A (100) slab of Cd1 F1 Sb1 Sr1 (No. 129) (4.4 Å thick film) was studied in PBE+D3(BJ) (remark: doubtful: it includes the strain energy of another functional's geometry), where its specific surface energy equals 0.69 J m-2.
Within PBEsol, a (010) slab of β-zirconium monosilicide (No. 63) (19.9 Å thick film) (remark: doubtful: it includes the strain energy of another functional's geometry) is found to have a specific surface energy of 2.22 J m-2.
The (110) surface of rutile HfO2 (P42/mnm) (13.5 Å film) was studied in LDA, where its specific surface energy equals 1.29 J m-2.
A (001) slab of Os1 S1 Sb1 (No. 14) (5.8 Å thick film) was studied in PBEsol, where its specific surface energy equals 1.34 J m-2.
Within PBE, the (111) surface of VPt3 (Pm-3m) (8.9 Å film) (remark: doubtful: it includes the strain energy of another functional's geometry) is found to have a specific surface energy of 1.62 J m-2.
A (001) slab of C49-titanium disilicide (7.2 Å thick film) was studied in PET-OMAD-S (machine-learned potential), where its specific surface energy equals 1.86 J m-2.
Within PET-OMat-S (machine-learned potential), a (001) slab of Mo1 Si6 W2 (No. 21) (13.3 Å thick film) is found to have a specific surface energy of 1.64 J m-2.
The (110) surface of Ni3Sn4 (C2/m) (11.6 Å film) was studied in SevenNet-l3i5 (machine-learned potential), where its specific surface energy equals 0.83 J m-2.
Within LDA, a (100) slab of Fe1 Ni1 (No. 59) (7.5 Å thick film) is found to have a specific surface energy of 3.34 J m-2.
Within r²SCAN, a (100) slab of Ni1 Pd1 Si2 (No. 31) (10.2 Å thick film) is found to have a specific surface energy of 1.64 J m-2.
A (100) slab of Ge1 Pd1 Pt1 Si1 (No. 31) (3.6 Å thick film) was studied in PBE, where its specific surface energy equals 0.92 J m-2.
A (100) slab of CdSiO3 (cadmium metasilicate) (No. 12) (13.5 Å thick film) was studied in SevenNet-l3i5+D3(BJ) (machine-learned potential), where its specific surface energy equals 0.34 J m-2.
Within PBEsol, a (001) slab of Rh1 Ru2 (No. 15) (6.4 Å thick film) (remark: doubtful: it includes the strain energy of another functional's geometry) is found to have a specific surface energy of 2.85 J m-2.
Within PBE, a (11-20) slab of Cl1 H1 Li2 (No. 166) (11.6 Å thick film) (remark: doubtful: it includes the strain energy of another functional's geometry) is found to have a specific surface energy of 0.25 J m-2.
Within PBE, a (110) slab of cubic zinc sulphide (3.8 Å thick film) (remark: doubtful: it includes the strain energy of another functional's geometry) is found to have a specific surface energy of 0.31 J m-2.
Within PBEsol, a (11-20) slab of ordered Mg0.75Zn0.25O (No. 166) (6.0 Å thick film) is found to have a specific surface energy of 2.05 J m-2.